orthorhombic SrBi2Ta2O9 [Cmc21, #36], erbium at the bismuth position
functional: DFT-HSE06
distance between Er and its nearest neighbor O in the 0 charge state: 2.18 Å
off-center displacement of Er (charge state 0): 0.12 Å